Simulation summary

Calculations on PdNb2Se6 (C2/m, monoclinic) (+0.75% (100) biaxial strain) with r2SCAN+D3(BJ) yield a first-shell Nb bond distance (max.) of 2.641 angstrom and an out-of-plane strain normal to (100) of -0.647 %. Calculations on Mn6ZnSn (Pm, monoclinic) (8 GPa) with HISS (remark: doubtful: the cells may be in different spin or electronic states, so their differences needn't come from the stated change) yield a N(E) within ~0.2 eV of EF of 0.303 states/eV per atom and a largest on-site spin moment of 3.922 μ_B.